{"formula": "Tl2Au2P2Se6", "sg": "C2/m, no. 12", "xc": "r²SCAN+rVV10", "stiffness coefficient c11 [GPa]": 40.6, "stiffness coefficient c12 [GPa]": 17.1, "stiffness coefficient c13 [GPa]": 26.3, "stiffness coefficient c22 [GPa]": 51.4, "stiffness coefficient c23 [GPa]": 11.7, "stiffness coefficient c33 [GPa]": 82.0}
{"formula": "SrFe3(CO3)4", "sg": "R3, no. 146", "xc": "r²SCAN+U shifted to the HSE06 gap", "ordinary refractive index at 589 nm": 1.84, "refractive index at 589 nm for light polarized along c": 1.63}
{"formula": "RaEuBr4", "sg": "C2/c, no. 15", "xc": "HSE06 hybrid DFT", "computed VBM–CBM gap [eV]": 2.75}
{"formula": "Pt2Cu3Ga", "sg": "C2/c, no. 15", "xc": "r2SCAN meta-GGA", "optical reflectivity R at 450 nm [%]": 54, "optical reflectivity R at 550 nm [%]": 59, "optical reflectivity R at 633 nm [%]": 62, "optical reflectivity R at 650 nm [%]": 62}
{"formula": "MnPd3Ge2", "sg": "Pnma, no. 62", "xc": "r2SCAN meta-GGA", "G-modulus [GPa]": 50.0, "Young's modulus E [GPa]": 134, "transverse contraction ratio": 0.34, "density ρ [g/cm^3]": 9.55, "bulk modulus [GPa]": 138, "universal anisotropic index": 0.92}
{"formula": "Cs2W3O9(TeO3)", "sg": "P63", "xc": "r2SCAN meta-GGA", "me* in the ab plane [m₀]": 2.5}
{"formula": "Au(O2)F4", "sg": "P-1, no. 2", "xc": "r²SCAN+rVV10", "shortest O–O distance [Å]": 1.15, "minimum Au–F interatomic distance [Å]": 1.92}
{"formula": "Ba3RuO6", "sg": "P21/c", "xc": "r2SCAN meta-GGA", "antiferromagnetic transition temperature [K]": 30, "mean-field transition temperature TMF [K]": 49, "Curie-Weiss temperature θCW [K]": 36, "magnon energy bandwidth [meV]": 27, "highest magnon speed [km/s]": 4.5, "slowest magnon speed [km/s]": 1.2}
{"formula": "RbBa2BiO", "sg": "P4/mmm, no. 123", "xc": "r²SCAN+rVV10", "minimum Ba–O interatomic distance [Å]": 2.71, "minimum Rb–O interatomic distance [Å]": 2.72, "minimum Rb–Bi interatomic distance [Å]": 3.84}
{"formula": "HgAu2Se2", "sg": "C2/m, no. 12", "xc": "r²SCAN+SOC", "spin-splitting energy ΔE (VB) [meV]": 0.00, "linear-in-k valence-band spin-splitting parameter [eV Å]": 0.00, "energy separation of the spin-split conduction bands [meV]": 0.00, "conduction-band spin-splitting coefficient α [eV Å]": 0.00}
{"formula": "Cr2Te2ICl", "sg": "Pmm2", "xc": "r²SCAN+rVV10", "principal component of the electric field gradient at the iodine site [×10²¹ V/m²]": -31.1, "asymmetry parameter of the electric field gradient at I": 0.02, "absolute value of the nuclear quadrupole coupling constant of iodine [MHz]": 517, "highest-frequency I NQR line [MHz]": 155, "principal component of the electric field gradient at the chlorine site [×10²¹ V/m²]": -8.81, "asymmetry parameter of the electric field gradient at Cl": 0.78}
{"formula": "SrCuAlGe2", "sg": "I-4m2", "xc": "r2SCAN meta-GGA", "mean Bader atomic volume of strontium [Å^3]": 18.4, "mean Bader atomic volume of copper [Å^3]": 16.3, "mean Bader atomic volume of aluminum [Å^3]": 9.2, "mean Bader atomic volume of germanium [Å^3]": 27.1}
{"formula": "SrMg2Ag2Sn2", "sg": "R-3m", "xc": "r2SCAN meta-GGA", "optical reflectivity R at 450 nm [%]": 52, "optical reflectivity R at 550 nm [%]": 49, "optical reflectivity R at 633 nm [%]": 49, "optical reflectivity R at 650 nm [%]": 49}
{"formula": "Au5Zn4", "sg": "Immm, no. 71", "xc": "r2SCAN meta-GGA", "DOS(EF) (with SOC) [per eV per atom]": 0.25}
{"formula": "PtCuGa", "sg": "C2/m, no. 12", "xc": "r2SCAN meta-GGA", "lightness in the CIE L*a*b* color space": 79, "redness (a*)": 4, "yellowness (b*)": 9, "CIELAB chroma C*": 10}
{"formula": "MnNb4Te8", "sg": "P63/mmc", "xc": "r²SCAN+rVV10", "maximum spin moment within an atomic sphere [μB]": 4.15, "avg. spin splitting (VBM − 1 eV to VBM) [eV]": 0.014, "average spin splitting within 1 eV above the conduction band minimum [eV]": 0.018, "maximal spin polarization P of the charge current [%]": 0.0, "ΔE (lowest non-altermagnetic order minus lowest altermagnetic order) [meV per magnetic atom]": 1.8}
{"formula": "Y3SbAs2", "sg": "P-3m1, no. 164", "xc": "r²SCAN+rVV10", "per-atom electron population of the occupied Y(4d) states": 1.9, "per-atom electron population of the occupied Sb(5s) states": 1.5, "centroid of the occupied Sb 5s PDOS (EF = 0) [eV]": -8.98, "per-atom electron population of the occupied Sb(5p) states": 3.9, "centroid of the occupied Sb 5p PDOS (EF = 0) [eV]": -2.06, "per-atom electron population of the occupied As(4s) states": 1.5}
{"formula": "TlPuS2", "sg": "P63/mmc", "xc": "r²SCAN+rVV10", "E_f [eV/atom]": -1.51}
{"formula": "LiMgPdSn-type MnCoNiGa", "xc": "r2SCAN meta-GGA", "bulk modulus B [GPa]": 180}
{"formula": "Cr6RuIr5", "sg": "Immm, no. 71", "xc": "r2SCAN meta-GGA", "DOS(EF) (with SOC) [per eV per atom]": 1.26, "atomisation energy per atom including spin-orbit effects [eV/atom]": 5.08}
{"formula": "TaMnFeSi", "sg": "F-43m, no. 216", "xc": "r2SCAN meta-GGA", "me* [m₀]": 0.32}
{"formula": "Sr4BiSbO", "sg": "Cmcm", "case": "121Sb Mössbauer spectrum", "xc": "r²SCAN+rVV10", "isomeric shift of Sb referred to InSb [mm/s]": 1.64, "eQV_zz(Sb) [mm/s]": 1.59, "principal component of the electric field gradient at the antimony site [×10²¹ V/m²]": -3.62, "asymmetry parameter of the electric field gradient at Sb": 0.58}
{"formula": "PuB4", "sg": "P4/mbm", "xc": "r2SCAN meta-GGA", "DOS(EF) (with SOC) [per eV per atom]": 0.35}
{"formula": "Tl2CdGeO4", "sg": "Pmn2_1, no. 31", "xc": "HSE06 hybrid DFT", "computed VBM–CBM gap [eV]": 1.95}